Formula & Space group & Case & Functional & Remark & Result \\
\hline
α-HIO3 & - & conduction-band electrons & r2SCAN+SOC & - & S (300 K, doping 1e+18 cm⁻³) -551 uV/K; S (300 K, doping 1e+19 cm⁻³) -354 uV/K; S (300 K, doping 1e+20 cm⁻³) -168 uV/K; S (300 K, doping 1e+21 cm⁻³) -47 uV/K \\
KYGeS4 & P21 & holes & r2SCAN+SOC & - & S (300 K, doping 1e+18 cm⁻³) 575 uV/K; S (300 K, doping 1e+19 cm⁻³) 377 uV/K; S (300 K, doping 1e+20 cm⁻³) 188 uV/K; S (300 K, doping 1e+21 cm⁻³) 46 uV/K \\
Mo2AgYO8 & C2/m & p-type carriers & HSE06+SOC & - & S (300 K, doping 1e+18 cm⁻³) 679 uV/K; S (300 K, doping 1e+19 cm⁻³) 480 uV/K; S (300 K, doping 1e+20 cm⁻³) 282 uV/K; S (300 K, doping 1e+21 cm⁻³) 92 uV/K \\
C4H6N11NaO2 & C2/c & p-type carriers & r2SCAN+SOC & - & S (300 K, doping 1e+18 cm⁻³) 630 uV/K; S (300 K, doping 1e+19 cm⁻³) 432 uV/K; S (300 K, doping 1e+20 cm⁻³) 239 uV/K; S (300 K, doping 1e+21 cm⁻³) 73 uV/K \\
Sc2SiO5 & I4_1/amd & p-type carriers & r2SCAN+SOC & - & S (300 K, doping 1e+18 cm⁻³) 697 uV/K; S (300 K, doping 1e+19 cm⁻³) 500 uV/K; S (300 K, doping 1e+20 cm⁻³) 309 uV/K; S (300 K, doping 1e+21 cm⁻³) 149 uV/K \\
LaScB2O6 & R-3 & conduction-band electrons & r2SCAN+SOC & The electrons are so heavy that they may hop rather than move in bands, which the calculation assumes & S (300 K, doping 1e+18 cm⁻³) -828 uV/K; S (300 K, doping 1e+19 cm⁻³) -630 uV/K; S (300 K, doping 1e+20 cm⁻³) -431 uV/K; S (300 K, doping 1e+21 cm⁻³) -232 uV/K \\
BiCa4NTe & Cmcm & conduction-band electrons & HSE06+SOC & - & S (300 K, doping 1e+18 cm⁻³) -358 uV/K; S (300 K, doping 1e+19 cm⁻³) -172 uV/K; S (300 K, doping 1e+20 cm⁻³) -51 uV/K \\
MgTiN2 & R-3m & electrons & r2SCAN+SOC & The undoped crystal's own electrons and holes change the coefficient by 10 μV/K or more up to 10¹⁸ per cm³ at 600 K and up to 10¹⁹ at 900 K, and the second set's often at heavier doping and lower temperature too. Those values hang on the gap, and on giving electrons and holes the same relaxation time. r2SCAN usually makes a gap too narrow. HSE06 gives these bands a gap of 1.27 eV & S (300 K, doping 1e+18 cm⁻³) -526 uV/K; S (300 K, doping 1e+19 cm⁻³) -329 uV/K; S (300 K, doping 1e+20 cm⁻³) -149 uV/K; S (300 K, doping 1e+21 cm⁻³) -42 uV/K \\